Relaxed structures from a DFT study of Ga at the Σ13 (431)[-111] symmetric tilt grain boundary in bcc Mo

They can include metastable forms and reference structures, such as a clean host or a free molecule. Learned potentials proposed many of the starting structures, and made any amorphous part.

A periodic cell (GaMo159), relaxed in r2SCAN with the first 24 atoms held:
160
Lattice="10.9146 0 0 -4.5478 9.2756 0 0 0 25.2111" pbc="T T T"
Mo 1.447 1.663 0.618
Mo 4.175 1.663 0.618
Mo 6.904 1.663 0.618
Mo 9.633 1.663 0.618
Mo -2.049 4.208 0.898
Mo 0.68 4.208 0.898
Mo 3.409 4.208 0.898
Mo 6.138 4.208 0.898
Mo -2.865 6.838 1.715
Mo -0.137 6.838 1.715
Mo 2.592 6.838 1.715
Mo 5.321 6.838 1.715
Mo -0.591 2.2 23.496
Mo 2.138 2.2 23.496
Mo 4.866 2.2 23.496
Mo 7.595 2.2 23.496
Mo -4.323 8.845 24.313
Mo -1.594 8.845 24.313
Mo 1.135 8.845 24.313
Mo 3.864 8.845 24.313
Mo -0.827 6.301 24.593
Mo 1.902 6.301 24.593
Mo 4.63 6.301 24.593
Mo 7.359 6.301 24.593
Mo -3.895 9.245 2.329
Mo -1.168 9.246 2.334
Mo 1.56 9.246 2.333
Mo 4.29 9.246 2.336
Mo -0.27 2.521 2.945
Mo 2.46 2.52 2.945
Mo 5.188 2.522 2.945
Mo 7.916 2.521 2.943
Mo -1.126 4.979 3.458
Mo 1.603 4.978 3.459
Mo 4.331 4.98 3.458
Mo 7.061 4.978 3.459
Mo -2.059 7.484 4.163
Mo 0.67 7.484 4.163
Mo 3.398 7.481 4.16
Mo 6.13 7.483 4.159
Mo 1.574 0.714 4.782
Mo 4.304 0.714 4.782
Mo 7.027 0.717 4.78
Mo 9.759 0.71 4.774
Mo 0.653 3.217 5.382
Mo 3.382 3.215 5.383
Mo 6.108 3.215 5.381
Mo 8.839 3.215 5.384
Mo -0.23 5.705 5.974
Mo 2.5 5.705 5.976
Mo 5.227 5.702 5.975
Mo 7.957 5.703 5.974
Mo -3.89 8.216 6.642
Mo -1.166 8.218 6.642
Mo 1.564 8.215 6.643
Mo 4.297 8.222 6.636
Mo -0.226 1.427 7.231
Mo 2.504 1.431 7.242
Mo 7.957 1.428 7.234
Mo 5.216 1.434 7.258
Mo -1.149 3.931 7.835
Mo 1.582 3.933 7.834
Mo 4.31 3.932 7.835
Mo 7.033 3.932 7.841
Mo 0.661 6.442 8.449
Mo 3.396 6.44 8.445
Mo 6.119 6.433 8.449
Mo -2.054 6.429 8.459
Mo 5.192 8.938 9.15
Mo -2.996 8.933 9.153
Mo -0.264 8.943 9.162
Mo 2.462 8.94 9.154
Mo 0.675 2.119 9.65
Mo 3.378 2.14 9.731
Mo 6.149 2.125 9.675
Mo 8.87 2.115 9.663
Mo 2.526 4.707 10.248
Mo -0.208 4.65 10.29
Mo 5.235 4.674 10.288
Mo 7.962 4.676 10.281
Mo -1.245 7.078 10.889
Mo 1.483 7.075 10.897
Mo 4.219 7.09 10.895
Mo 6.934 7.081 10.891
Mo 2.488 0.378 11.732
Mo 5.219 0.424 11.714
Mo 7.926 0.415 11.71
Mo 10.687 0.455 11.723
Mo -1.033 2.97 11.981
Ga 1.709 2.983 11.957
Mo 4.446 2.994 11.998
Mo 7.172 2.966 11.994
Mo -3.271 7.593 13.225
Mo -0.535 7.585 13.216
Mo 2.194 7.61 13.226
Mo 4.924 7.611 13.225
Mo 0.259 5.019 13.447
Mo 2.989 5.08 13.426
Mo 5.704 5.065 13.517
Mo 8.41 5.051 13.511
Mo 1.038 2.41 14.324
Mo 3.769 2.422 14.312
Mo 6.495 2.422 14.32
Mo 9.236 2.425 14.319
Mo 2.067 0.018 14.928
Mo 4.796 0.008 14.927
Mo 7.529 0.022 14.938
Mo 10.258 0.012 14.944
Mo -1.549 6.734 15.533
Mo 1.175 6.731 15.532
Mo 3.899 6.74 15.545
Mo 6.631 6.75 15.552
Mo -0.695 4.278 16.049
Mo 2.026 4.274 16.042
Mo 4.755 4.288 16.052
Mo 7.489 4.285 16.062
Mo 0.232 1.779 16.766
Mo 2.959 1.782 16.759
Mo 5.679 1.784 16.755
Mo 8.416 1.784 16.76
Mo -3.401 8.553 17.381
Mo -0.674 8.553 17.371
Mo 2.054 8.553 17.375
Mo 4.782 8.559 17.382
Mo -2.479 6.05 17.977
Mo 0.249 6.048 17.971
Mo 2.973 6.049 17.974
Mo 5.702 6.052 17.977
Mo -1.601 3.566 18.57
Mo 1.127 3.565 18.566
Mo 3.853 3.564 18.568
Mo 6.581 3.565 18.569
Mo 2.06 1.054 19.24
Mo 4.788 1.052 19.24
Mo 7.514 1.055 19.241
Mo 10.243 1.054 19.243
Mo -1.607 7.842 19.831
Mo 1.119 7.843 19.83
Mo 3.847 7.841 19.832
Mo 6.577 7.843 19.832
Mo -0.687 5.34 20.432
Mo 2.041 5.34 20.433
Mo 4.769 5.341 20.434
Mo 7.499 5.341 20.433
Mo 2.955 2.84 21.048
Mo 5.684 2.839 21.049
Mo 0.228 2.838 21.05
Mo 8.412 2.839 21.05
Mo 1.157 0.335 21.754
Mo 3.885 0.335 21.754
Mo 6.613 0.335 21.754
Mo 9.343 0.337 21.753
Mo -2.535 7.153 22.266
Mo 0.193 7.153 22.266
Mo 2.921 7.154 22.266
Mo 5.651 7.153 22.266
Mo -1.616 4.605 22.88
Mo 1.114 4.604 22.88
Mo 3.842 4.604 22.88
Mo 6.57 4.605 22.881

A periodic cell (GaMo159), relaxed in r2SCAN with the first 24 atoms held:
160
Lattice="10.9146 0 0 -4.5478 9.2756 0 0 0 25.2111" pbc="T T T"
Mo 1.447 1.663 0.618
Mo 4.175 1.663 0.618
Mo 6.904 1.663 0.618
Mo 9.633 1.663 0.618
Mo -2.049 4.208 0.898
Mo 0.68 4.208 0.898
Mo 3.409 4.208 0.898
Mo 6.138 4.208 0.898
Mo -2.865 6.838 1.715
Mo -0.137 6.838 1.715
Mo 2.592 6.838 1.715
Mo 5.321 6.838 1.715
Mo -0.591 2.2 23.496
Mo 2.138 2.2 23.496
Mo 4.866 2.2 23.496
Mo 7.595 2.2 23.496
Mo -4.323 8.845 24.313
Mo -1.594 8.845 24.313
Mo 1.135 8.845 24.313
Mo 3.864 8.845 24.313
Mo -0.827 6.301 24.593
Mo 1.902 6.301 24.593
Mo 4.63 6.301 24.593
Mo 7.359 6.301 24.593
Mo -3.89 9.243 2.328
Mo -1.164 9.245 2.331
Mo 1.566 9.245 2.332
Mo 4.292 9.244 2.33
Mo -0.265 2.517 2.94
Mo 2.465 2.521 2.948
Mo 5.197 2.52 2.943
Mo 7.921 2.522 2.943
Mo -1.117 4.977 3.458
Mo 1.608 4.98 3.459
Mo 4.339 4.978 3.456
Mo 7.068 4.98 3.458
Mo -2.05 7.484 4.162
Mo 0.677 7.485 4.162
Mo 3.408 7.485 4.163
Mo 6.134 7.483 4.161
Mo 1.588 0.713 4.78
Mo 4.315 0.713 4.778
Mo 7.044 0.712 4.781
Mo 9.775 0.72 4.774
Mo 0.667 3.22 5.38
Mo 3.396 3.215 5.372
Mo 6.115 3.218 5.388
Mo 8.854 3.217 5.377
Mo -0.217 5.708 5.969
Mo 2.514 5.706 5.958
Mo 5.243 5.701 5.97
Mo 7.972 5.706 5.97
Mo -3.881 8.217 6.64
Mo 1.575 8.221 6.643
Mo 4.31 8.218 6.639
Mo -1.142 8.213 6.651
Mo -0.216 1.424 7.232
Mo 2.518 1.422 7.228
Mo 5.247 1.43 7.239
Mo 7.975 1.423 7.236
Mo -1.139 3.928 7.832
Mo 1.584 3.925 7.807
Mo 7.068 3.93 7.825
Mo 4.302 3.937 7.856
Mo -2.042 6.444 8.449
Mo 6.151 6.439 8.44
Mo 3.418 6.454 8.414
Mo 0.7 6.414 8.457
Mo -2.981 8.946 9.157
Mo 2.472 8.943 9.168
Mo 5.211 8.944 9.167
Mo -0.25 8.953 9.159
Mo 0.724 2.139 9.657
Mo 3.434 2.114 9.667
Mo 6.178 2.126 9.669
Mo 8.901 2.121 9.668
Mo 5.314 4.678 10.243
Mo -0.191 4.681 10.272
Ga 2.607 4.721 10.274
Mo 7.998 4.678 10.271
Mo 4.193 7.039 10.88
Mo -1.248 7.09 10.887
Mo 1.461 7.101 10.894
Mo 6.951 7.086 10.893
Mo 7.951 0.431 11.729
Mo 10.673 0.429 11.724
Mo 5.228 0.457 11.742
Mo 2.486 0.465 11.754
Mo -0.998 2.987 11.981
Mo 1.714 2.977 11.997
Mo 4.428 3.029 11.965
Mo 7.186 2.986 11.987
Mo -3.292 7.597 13.228
Mo -0.568 7.589 13.225
Mo 2.158 7.591 13.22
Mo 4.893 7.599 13.219
Mo 0.188 5.043 13.54
Mo 8.381 5.048 13.519
Mo 5.665 5.061 13.516
Mo 2.929 5.042 13.563
Mo 1.021 2.405 14.288
Mo 3.759 2.426 14.307
Mo 6.472 2.422 14.302
Mo 9.211 2.42 14.313
Mo 2.045 0.017 14.937
Mo 4.772 0.017 14.93
Mo 7.5 0.015 14.927
Mo 10.228 0.015 14.933
Mo 3.874 6.742 15.546
Mo -1.582 6.747 15.555
Mo 1.144 6.749 15.556
Mo 6.603 6.746 15.551
Mo -0.717 4.278 16.059
Mo 2.008 4.283 16.058
Mo 4.743 4.283 16.065
Mo 7.464 4.283 16.059
Mo 0.208 1.78 16.77
Mo 2.934 1.784 16.753
Mo 5.668 1.78 16.76
Mo 8.392 1.782 16.759
Mo -3.425 8.556 17.382
Mo -0.695 8.557 17.381
Mo 2.034 8.556 17.378
Mo 4.759 8.556 17.379
Mo -2.499 6.051 17.981
Mo 0.229 6.052 17.983
Mo 2.957 6.052 17.983
Mo 5.685 6.052 17.982
Mo -1.621 3.565 18.574
Mo 1.111 3.565 18.575
Mo 3.838 3.564 18.572
Mo 6.569 3.565 18.574
Mo 2.047 1.054 19.245
Mo 4.773 1.056 19.24
Mo 7.502 1.055 19.242
Mo 10.231 1.056 19.24
Mo -1.621 7.845 19.836
Mo 1.107 7.845 19.835
Mo 3.837 7.846 19.835
Mo 6.564 7.844 19.834
Mo -0.699 5.341 20.436
Mo 2.03 5.341 20.436
Mo 4.758 5.341 20.435
Mo 7.487 5.342 20.436
Mo 0.218 2.838 21.049
Mo 8.406 2.839 21.049
Mo 2.947 2.839 21.052
Mo 5.676 2.839 21.051
Mo 1.148 0.336 21.754
Mo 3.878 0.335 21.758
Mo 6.606 0.336 21.756
Mo 9.334 0.335 21.757
Mo -2.542 7.154 22.268
Mo 0.187 7.153 22.267
Mo 2.915 7.152 22.268
Mo 5.644 7.153 22.267
Mo -1.62 4.605 22.882
Mo 1.108 4.605 22.882
Mo 3.838 4.605 22.881
Mo 6.566 4.605 22.881

A periodic cell (GaMo159), relaxed in r2SCAN with the first 24 atoms held:
160
Lattice="10.9146 0 0 -4.5478 9.2756 0 0 0 25.2111" pbc="T T T"
Mo 1.447 1.663 0.618
Mo 4.175 1.663 0.618
Mo 6.904 1.663 0.618
Mo 9.633 1.663 0.618
Mo -2.049 4.208 0.898
Mo 0.68 4.208 0.898
Mo 3.409 4.208 0.898
Mo 6.138 4.208 0.898
Mo -2.865 6.838 1.715
Mo -0.137 6.838 1.715
Mo 2.592 6.838 1.715
Mo 5.321 6.838 1.715
Mo -0.591 2.2 23.496
Mo 2.138 2.2 23.496
Mo 4.866 2.2 23.496
Mo 7.595 2.2 23.496
Mo -4.323 8.845 24.313
Mo -1.594 8.845 24.313
Mo 1.135 8.845 24.313
Mo 3.864 8.845 24.313
Mo -0.827 6.301 24.593
Mo 1.902 6.301 24.593
Mo 4.63 6.301 24.593
Mo 7.359 6.301 24.593
Mo -3.892 9.248 2.332
Mo -1.164 9.248 2.331
Mo 1.564 9.249 2.331
Mo 4.293 9.25 2.332
Mo -0.262 2.526 2.941
Mo 2.466 2.527 2.944
Mo 5.194 2.527 2.944
Mo 7.922 2.526 2.941
Mo -1.12 4.982 3.455
Mo 1.609 4.987 3.461
Mo 4.338 4.985 3.459
Mo 7.065 4.987 3.458
Mo -2.051 7.493 4.165
Mo 0.677 7.49 4.16
Mo 3.407 7.49 4.159
Mo 6.135 7.49 4.159
Mo 1.584 0.725 4.777
Mo 4.313 0.724 4.779
Mo 7.042 0.726 4.779
Mo 9.77 0.726 4.779
Mo 0.666 3.227 5.384
Mo 3.391 3.228 5.382
Mo 6.121 3.226 5.382
Mo 8.851 3.234 5.376
Mo -0.217 5.716 5.965
Mo 2.514 5.715 5.967
Mo 5.233 5.718 5.981
Mo 7.969 5.717 5.97
Mo -3.88 8.234 6.639
Mo -1.156 8.235 6.634
Mo 1.581 8.236 6.624
Mo 4.313 8.232 6.626
Mo -0.21 1.45 7.234
Mo 5.238 1.45 7.236
Mo 7.976 1.446 7.236
Mo 2.528 1.44 7.251
Mo -1.133 3.947 7.843
Mo 1.604 3.949 7.847
Mo 4.325 3.946 7.842
Mo 7.053 3.944 7.836
Mo 0.661 6.443 8.393
Mo -2.058 6.454 8.438
Mo 6.136 6.458 8.445
Mo 3.396 6.474 8.455
Mo 2.515 8.999 9.118
Mo -0.214 8.934 9.181
Mo -2.98 8.969 9.152
Mo 5.224 8.972 9.151
Mo 3.446 2.141 9.68
Mo 6.18 2.143 9.671
Mo 0.722 2.151 9.677
Mo 8.925 2.163 9.675
Mo -0.178 4.735 10.304
Mo 2.542 4.711 10.3
Mo 5.257 4.693 10.28
Mo 7.977 4.691 10.276
Ga 1.398 7.167 10.785
Mo -1.307 7.104 10.87
Mo 4.189 7.106 10.871
Mo 6.926 7.107 10.88
Mo 2.5 0.446 11.731
Mo 7.966 0.448 11.721
Mo -0.21 0.451 11.734
Mo 5.264 0.448 11.758
Mo -0.997 2.99 11.992
Mo 1.739 3.003 11.999
Mo 4.462 2.988 11.999
Mo 7.19 2.99 11.991
Mo -0.56 7.545 13.203
Mo 2.175 7.486 13.208
Mo -3.291 7.571 13.219
Mo 4.883 7.558 13.207
Mo 5.669 5.024 13.541
Mo 8.384 5.026 13.532
Mo 0.188 4.998 13.579
Mo 2.946 4.988 13.585
Mo 1.026 2.385 14.316
Mo 3.759 2.39 14.321
Mo 6.483 2.385 14.31
Mo 9.208 2.38 14.312
Mo 2.939 9.233 14.888
Mo -2.493 9.259 14.922
Mo 0.222 9.254 14.907
Mo 5.678 9.259 14.918
Mo 1.154 6.721 15.541
Mo -1.581 6.727 15.554
Mo 3.881 6.719 15.555
Mo 6.602 6.723 15.553
Mo -0.716 4.259 16.065
Mo 2.014 4.254 16.085
Mo 4.749 4.255 16.076
Mo 7.471 4.259 16.066
Mo 0.209 1.753 16.762
Mo 2.94 1.754 16.763
Mo 5.673 1.75 16.756
Mo 8.393 1.757 16.757
Mo -3.426 8.536 17.378
Mo -0.693 8.532 17.377
Mo 2.033 8.533 17.37
Mo 4.757 8.539 17.372
Mo -2.498 6.031 17.981
Mo 0.228 6.033 17.984
Mo 2.958 6.033 17.984
Mo 5.688 6.034 17.985
Mo -1.619 3.543 18.573
Mo 1.11 3.546 18.577
Mo 3.843 3.544 18.578
Mo 6.57 3.545 18.577
Mo 2.047 1.038 19.244
Mo 4.776 1.037 19.241
Mo 7.503 1.038 19.242
Mo 10.23 1.038 19.242
Mo -1.622 7.831 19.834
Mo 1.108 7.832 19.834
Mo 3.835 7.832 19.834
Mo 6.564 7.831 19.832
Mo -0.698 5.33 20.436
Mo 2.031 5.329 20.437
Mo 4.759 5.329 20.437
Mo 7.488 5.33 20.437
Mo 8.406 2.828 21.05
Mo 0.219 2.829 21.051
Mo 2.949 2.828 21.052
Mo 5.678 2.828 21.052
Mo 1.149 0.328 21.757
Mo 3.878 0.328 21.757
Mo 6.606 0.328 21.756
Mo 9.335 0.328 21.756
Mo -2.542 7.147 22.267
Mo 0.186 7.146 22.267
Mo 2.915 7.146 22.267
Mo 5.644 7.147 22.268
Mo -1.62 4.601 22.883
Mo 1.11 4.601 22.882
Mo 3.839 4.601 22.882
Mo 6.568 4.6 22.88

A periodic cell (GaMo159), relaxed in r2SCAN with the first 24 atoms held:
160
Lattice="10.9146 0 0 -4.5478 9.2756 0 0 0 25.2111" pbc="T T T"
Mo 1.447 1.663 0.618
Mo 4.175 1.663 0.618
Mo 6.904 1.663 0.618
Mo 9.633 1.663 0.618
Mo -2.049 4.208 0.898
Mo 0.68 4.208 0.898
Mo 3.409 4.208 0.898
Mo 6.138 4.208 0.898
Mo -2.865 6.838 1.715
Mo -0.137 6.838 1.715
Mo 2.592 6.838 1.715
Mo 5.321 6.838 1.715
Mo -0.591 2.2 23.496
Mo 2.138 2.2 23.496
Mo 4.866 2.2 23.496
Mo 7.595 2.2 23.496
Mo -4.323 8.845 24.313
Mo -1.594 8.845 24.313
Mo 1.135 8.845 24.313
Mo 3.864 8.845 24.313
Mo -0.827 6.301 24.593
Mo 1.902 6.301 24.593
Mo 4.63 6.301 24.593
Mo 7.359 6.301 24.593
Mo -3.893 9.24 2.328
Mo -1.164 9.24 2.329
Mo 1.564 9.24 2.328
Mo 4.293 9.24 2.328
Mo -0.267 2.511 2.943
Mo 2.461 2.512 2.943
Mo 5.191 2.513 2.943
Mo 7.92 2.51 2.946
Mo -1.124 4.969 3.456
Mo 1.605 4.969 3.456
Mo 4.332 4.968 3.455
Mo 7.063 4.968 3.453
Mo -2.057 7.471 4.163
Mo 0.677 7.468 4.159
Mo 3.401 7.472 4.158
Mo 6.13 7.466 4.155
Mo 1.579 0.697 4.775
Mo 4.309 0.697 4.774
Mo 7.037 0.698 4.775
Mo 9.769 0.695 4.778
Mo 0.657 3.198 5.378
Mo 3.384 3.198 5.381
Mo 6.111 3.199 5.38
Mo 8.842 3.199 5.379
Mo -0.222 5.681 5.97
Mo 2.505 5.681 5.975
Mo 5.234 5.687 5.965
Mo 7.962 5.68 5.972
Mo -3.885 8.194 6.642
Mo -1.153 8.189 6.626
Mo 1.567 8.194 6.64
Mo 4.301 8.192 6.636
Mo -0.223 1.406 7.23
Mo 2.507 1.405 7.226
Mo 5.237 1.404 7.231
Mo 7.968 1.404 7.229
Mo -1.134 3.895 7.847
Mo 1.581 3.904 7.84
Mo 4.313 3.904 7.837
Mo 7.035 3.903 7.837
Mo -2.058 6.395 8.437
Mo 0.673 6.407 8.448
Mo 3.401 6.401 8.447
Mo 6.117 6.396 8.447
Mo -2.996 8.882 9.095
Mo -0.272 8.914 9.148
Mo 2.484 8.909 9.137
Mo 5.193 8.905 9.15
Mo 0.726 2.06 9.696
Mo 3.427 2.099 9.66
Mo 6.167 2.094 9.661
Mo 8.89 2.096 9.665
Mo 2.503 4.649 10.291
Mo 5.236 4.641 10.303
Mo 7.966 4.637 10.277
Mo -0.218 4.651 10.294
Mo -1.26 7.047 10.864
Mo 4.205 7.046 10.899
Mo 6.941 7.045 10.887
Mo 1.492 7.063 10.885
Ga 2.526 0.377 11.724
Mo 5.281 0.399 11.661
Mo 7.957 0.41 11.689
Mo 10.641 0.377 11.707
Mo -1.008 2.942 11.994
Mo 4.44 2.915 11.993
Mo 1.723 3 12.012
Mo 7.181 2.957 11.996
Mo -3.285 7.606 13.217
Mo 2.18 7.622 13.223
Mo 4.899 7.612 13.227
Mo -0.567 7.685 13.193
Mo 0.21 5.11 13.487
Mo 2.944 5.069 13.486
Mo 5.667 5.076 13.485
Mo 8.415 5.093 13.479
Mo 1.031 2.487 14.345
Mo 6.498 2.454 14.332
Mo 9.217 2.459 14.329
Mo 3.765 2.475 14.354
Mo 7.523 0.044 14.937
Mo 2.058 0.057 14.926
Mo 4.797 0.055 14.945
Mo 10.249 0.055 14.938
Mo -1.561 6.781 15.538
Mo 1.156 6.778 15.535
Mo 3.895 6.773 15.55
Mo 6.622 6.768 15.537
Mo -0.715 4.323 16.061
Mo 2.013 4.325 16.068
Mo 4.747 4.315 16.059
Mo 7.478 4.319 16.06
Mo 0.217 1.814 16.772
Mo 2.948 1.812 16.776
Mo 5.683 1.809 16.776
Mo 8.409 1.809 16.771
Mo -3.408 8.585 17.363
Mo -0.685 8.582 17.378
Mo 2.045 8.58 17.38
Mo 4.777 8.578 17.378
Mo -2.489 6.081 17.977
Mo 0.237 6.081 17.981
Mo 2.966 6.078 17.979
Mo 5.7 6.078 17.983
Mo -1.61 3.591 18.575
Mo 1.117 3.591 18.576
Mo 3.847 3.588 18.574
Mo 6.578 3.59 18.574
Mo 2.053 1.074 19.245
Mo 4.783 1.074 19.246
Mo 7.512 1.073 19.246
Mo 10.24 1.073 19.245
Mo -1.617 7.861 19.832
Mo 1.113 7.861 19.834
Mo 3.843 7.861 19.834
Mo 6.572 7.861 19.836
Mo -0.694 5.358 20.436
Mo 2.036 5.356 20.436
Mo 4.765 5.357 20.436
Mo 7.494 5.357 20.438
Mo 0.221 2.852 21.053
Mo 2.951 2.852 21.053
Mo 5.68 2.852 21.052
Mo 8.409 2.852 21.052
Mo 1.153 0.345 21.755
Mo 3.882 0.345 21.755
Mo 6.611 0.345 21.756
Mo 9.339 0.345 21.756
Mo -2.538 7.162 22.268
Mo 0.191 7.162 22.268
Mo 2.919 7.162 22.268
Mo 5.648 7.162 22.268
Mo -1.619 4.61 22.884
Mo 1.109 4.61 22.881
Mo 3.839 4.61 22.883
Mo 6.568 4.609 22.881

A periodic cell (GaMo159), relaxed in r2SCAN with the first 24 atoms held:
160
Lattice="10.9146 0 0 -4.5478 9.2756 0 0 0 25.2111" pbc="T T T"
Mo 1.447 1.663 0.618
Mo 4.175 1.663 0.618
Mo 6.904 1.663 0.618
Mo 9.633 1.663 0.618
Mo -2.049 4.208 0.898
Mo 0.68 4.208 0.898
Mo 3.409 4.208 0.898
Mo 6.138 4.208 0.898
Mo -2.865 6.838 1.715
Mo -0.137 6.838 1.715
Mo 2.592 6.838 1.715
Mo 5.321 6.838 1.715
Mo -0.591 2.2 23.496
Mo 2.138 2.2 23.496
Mo 4.866 2.2 23.496
Mo 7.595 2.2 23.496
Mo -4.323 8.845 24.313
Mo -1.594 8.845 24.313
Mo 1.135 8.845 24.313
Mo 3.864 8.845 24.313
Mo -0.827 6.301 24.593
Mo 1.902 6.301 24.593
Mo 4.63 6.301 24.593
Mo 7.359 6.301 24.593
Mo -3.899 9.245 2.336
Mo -1.165 9.242 2.334
Mo 1.559 9.245 2.332
Mo 4.288 9.24 2.328
Mo -0.269 2.515 2.947
Mo 2.462 2.515 2.944
Mo 5.19 2.515 2.944
Mo 7.918 2.516 2.947
Mo -1.126 4.975 3.457
Mo 1.603 4.975 3.461
Mo 4.329 4.973 3.461
Mo 7.059 4.975 3.457
Mo -2.059 7.478 4.16
Mo 0.674 7.474 4.164
Mo 3.403 7.483 4.16
Mo 6.13 7.478 4.165
Mo 1.578 0.706 4.777
Mo 4.293 0.71 4.792
Mo 7.034 0.706 4.776
Mo 9.76 0.707 4.776
Mo 0.655 3.208 5.371
Mo 3.385 3.206 5.375
Mo 6.109 3.207 5.38
Mo 8.837 3.209 5.377
Mo -0.234 5.701 5.969
Mo 2.5 5.69 5.976
Mo 5.226 5.691 5.972
Mo 7.966 5.688 5.98
Mo -3.894 8.198 6.632
Mo -1.159 8.202 6.633
Mo 1.568 8.201 6.638
Mo 4.292 8.199 6.637
Mo -0.239 1.406 7.198
Mo 5.234 1.415 7.231
Mo 7.952 1.411 7.226
Mo 2.472 1.427 7.277
Mo 1.591 3.95 7.805
Mo 4.314 3.916 7.837
Mo 7.034 3.924 7.831
Mo -1.123 3.893 7.851
Mo -2.062 6.425 8.448
Mo 0.669 6.427 8.448
Mo 6.124 6.416 8.449
Mo 3.411 6.433 8.457
Mo -2.974 8.875 9.139
Mo -0.25 8.921 9.146
Mo 2.47 8.918 9.151
Mo 5.223 8.95 9.164
Mo 8.857 2.1 9.65
Ga 0.675 2.096 9.664
Mo 3.444 2.104 9.672
Mo 6.156 2.104 9.66
Mo 2.499 4.64 10.272
Mo 5.244 4.649 10.284
Mo -0.218 4.683 10.268
Mo 7.968 4.651 10.276
Mo 4.202 7.039 10.901
Mo 6.945 7.042 10.896
Mo -1.243 7.058 10.902
Mo 1.488 7.064 10.897
Mo 2.454 0.409 11.635
Mo 5.219 0.406 11.696
Mo 7.933 0.41 11.706
Mo 10.657 0.382 11.71
Mo -0.952 2.933 11.939
Mo 1.756 2.955 12.007
Mo 4.463 2.954 11.997
Mo 7.187 2.955 11.987
Mo -3.268 7.609 13.219
Mo -0.547 7.635 13.221
Mo 2.184 7.614 13.226
Mo 4.912 7.608 13.226
Mo 0.224 5.074 13.488
Mo 2.958 5.062 13.497
Mo 5.688 5.066 13.498
Mo 8.428 5.057 13.48
Mo 1.051 2.447 14.32
Mo 3.773 2.442 14.332
Mo 6.507 2.44 14.323
Mo 9.237 2.442 14.296
Mo 2.069 0.037 14.93
Mo 4.803 0.039 14.945
Mo 7.53 0.034 14.937
Mo 10.257 0.038 14.928
Mo -1.557 6.758 15.542
Mo 1.169 6.759 15.542
Mo 3.899 6.759 15.547
Mo 6.632 6.756 15.54
Mo -0.701 4.3 16.05
Mo 2.026 4.303 16.06
Mo 4.757 4.301 16.06
Mo 7.489 4.299 16.054
Mo 0.224 1.796 16.763
Mo 2.957 1.798 16.769
Mo 5.689 1.798 16.768
Mo 8.418 1.797 16.76
Mo -3.403 8.569 17.374
Mo -0.675 8.57 17.379
Mo 2.055 8.569 17.381
Mo 4.784 8.568 17.376
Mo -2.482 6.064 17.978
Mo 0.245 6.065 17.978
Mo 2.974 6.066 17.98
Mo 5.705 6.065 17.978
Mo -1.603 3.578 18.57
Mo 1.125 3.578 18.571
Mo 3.855 3.579 18.572
Mo 6.584 3.579 18.572
Mo 2.059 1.065 19.242
Mo 4.789 1.065 19.243
Mo 7.518 1.065 19.242
Mo 10.246 1.065 19.241
Mo -1.609 7.853 19.832
Mo 1.119 7.853 19.833
Mo 3.849 7.853 19.833
Mo 6.577 7.853 19.832
Mo -0.688 5.349 20.434
Mo 4.77 5.349 20.435
Mo 7.499 5.349 20.434
Mo 2.041 5.35 20.434
Mo 0.227 2.846 21.05
Mo 2.955 2.846 21.051
Mo 5.685 2.846 21.05
Mo 8.413 2.846 21.05
Mo 1.156 0.341 21.754
Mo 3.885 0.341 21.755
Mo 6.614 0.341 21.755
Mo 9.343 0.341 21.755
Mo -2.536 7.158 22.267
Mo 0.193 7.158 22.268
Mo 2.921 7.158 22.267
Mo 5.651 7.158 22.267
Mo -1.616 4.607 22.881
Mo 1.112 4.606 22.881
Mo 3.841 4.607 22.88
Mo 6.57 4.607 22.881
